{"compound": "GaP", "system": "W atom occupying a Ga lattice site, spin state with total moment 2 μB for defect charge +1 and 1 μB for defect charge 0", "method": "HSE06", "donor level (+/0) above Ev [eV]": 1.06, "donor level (+/0) below Ec [eV]": 1.20}
{"compound": "4H-SiC", "system": "Co atom occupying a Si lattice site, Si(h) site, total magnetization 1 μ_B (q = 0) and 2 μ_B (q = -1), metastable structure at q = -1", "method": "HISS", "remark": "such values missed their lab check", "vertical emission energy for recombination of a conduction band electron with the defect in charge state 0 [eV]": 1.95, "vertical defect-to-conduction-band transition energy, initial charge -1 [eV]": 2.64, "vertical emission energy for radiative hole capture at charge state -1 [eV]": 1.04, "vertical photoionisation energy for hole release from charge state 0 [eV]": 1.73}
{"compound": "LiAl", "space_group": "Fd-3m", "system": "randomly placed Li atoms on Al sites, 6.2 per 100 lattice sites, or 12% of the Al sites, atoms at rest, averaged over directions", "method": "LDA + Kubo-Greenwood on PBEsol geometries", "remark": "not checked against measurements; over 15% unsure, as the sampled cells differ", "residual electrical resistivity [uOhm cm]": 65.8, "residual resistivity per unit defect concentration [μΩ cm per % of sites]": 11}
{"compound": "inward diffusion of H at the stepped Ru(10-15) surface", "system": "1.0 H atoms/nm², from its most stable site on the surface to that up to 2.15 Å deep, no tunneling", "method": "BEEF-vdW + harmonic transition-state theory on rescaled rev-vdW-DF2 geometries and vibrations", "log10 of the rate coefficient in 1/s at 200 °C": -0.8, "log10 of the rate coefficient in 1/s at 300 °C": 1.6, "log10 of the rate coefficient in 1/s at 400 °C": 3.3}
{"compound": "clean Mo(110)", "system": "reaction [CH3O3S]* + Mo(CO)6 → [CH3O3S]Mo(CO)5* + CO at a full inhibitor layer of methanesulfonic acid (bound by MeSO3H → CH3SO3* + ½ H2; 5.9 per nm²), less one molecule per cell,, 1.54 nm² supercell, gas pressure 10 Pa", "method": "transition-state theory on rev-vdW-DF2//r2SCAN+rVV10", "remark": "not checked against measurements; the reference layer relaxed to a lower form; with estimated vibrations", "log10(net TOF / s⁻¹) at 150 °C, without competing reactions": -12.5, "log10(net TOF / s⁻¹) at 250 °C, without competing reactions": -10.8, "log10(net TOF / s⁻¹) at 350 °C, without competing reactions": -9.6}
{"compound": "dissociation of adsorbed SiH3OC(CH3)(CHC(CH3)(O)) into adsorbed SiH2OC(CH3)(CHC(CH3)(O)) and an adsorbed H atom on the (211) surface of Rh", "method": "harmonic transition-state theory on r2SCAN+rVV10//rev-vdW-DF2", "remark": "the same calculation in rev-vdW-DF2 missed its lab check on barriers; a lower, chelated state may have been missed; it probably has a faster way to split; the saddle is mainly another motion than the bond's breaking; the slab's lower magnetic state isn't used", "log10 of the forward rate constant in s⁻¹ at 200 °C": 12.3, "log10 of the forward rate constant in s⁻¹ at 300 °C": 12.4, "log10 of the forward rate constant in s⁻¹ at 400 °C": 12.5}
{"compound": "the aqueous cleavage of the Si-Ge bond of Si(GeH3)(OH)2-GeH3 (a cluster model of SiGe) by HO2⁻ (keeping its O-O bond)", "system": "3 further explicit waters, etchant at 1 mol/L, associative path", "method": "LC-ωPBE-D3(BJ)/SMD//B3LYP-D4", "remark": "this method missed its lab check; the change with temperature is unreliable; ωB97M-V's barriers for Ge and SiGe are far above those from measured etch rates", "log10 k (Eyring, per bond, k in s⁻¹, 80 °C, 1 M etchant)": 6.2}
{"compound": "amorphous phase of GeS2", "system": "one H2 molecule, most favorable site in one cell, center to nearest glass atom 3.36 Å before insertion, shortest contact after insertion 3.13 Å for H–S", "method": "rev-vdW-DF2 on r2SCAN+rVV10 geometries", "remark": "not checked against measurements; a learned potential made the glass", "insertion energy (from the gas phase, negative when bound) [eV]": -0.12}